Calculated properties

r2SCAN+rVV10 predicts that a Mo atom (in F5Mo; bonded to 5 F, and to O of the surface) of reacted MoF6 (split into F5Mo (on Hf and O) and F (on Hf)) on fluorinated m-HfO2(001) with 7.6 bridging F/nm² (areal coverage of 0.95 per square nanometer) (remark: one of several forms of this termination; the surface is metastable, as it has a lower form; other products may be lower) has a Mo-F bond length (min) of 1.80 Å, a longest Mo–F bond of 1.98 Å, an adsorbate–substrate bond distance d(Mo–O) of 1.82 Å and a z coordinate relative to the highest non-hydrogen atom of the slab without adsorbate of 1.7 Å.